Simulation summary

tetragonal perovskite strontium stannate | DFT-PBE | calculated Eg: 1.58 eV; vs experiment: SrSnO3 (Pnma): band gap = 3.93 eV
Hf3SiNb2N6 [P-3m1], +1% axial strain in the [11-20] direction | DFT-PBEsol | atomic volume: 10.6 A^3/atom